Simulation summary

* I₃NbO [C2, #5]: r2SCAN+rVV10 formation enthalpy -1.21 eV atom⁻¹
* AcInSb2 [Cmcm]: DFT-r2SCAN formation enthalpy -0.82 eV atom⁻¹
* TaNbSe6 [P21/m]: r2SCAN+rVV10 formation enthalpy -0.78 eV atom⁻¹
* BF₄SbZn₂ [P2₁2₁2₁, #19]: r2SCAN+rVV10 formation enthalpy -2.01 eV atom⁻¹
* K₂NiSb₂ [Cmcm, #63]: r2SCAN+rVV10 formation enthalpy -0.42 eV atom⁻¹
* B₂NNb₃ [Cmmm, #65]: DFT-r2SCAN formation enthalpy -0.93 eV atom⁻¹
* BrIPd [Pc, #7]: r2SCAN+rVV10 formation enthalpy -0.31 eV atom⁻¹
* NaPZn [Pnma, #62]: optB86b-vdW formation enthalpy -0.43 eV atom⁻¹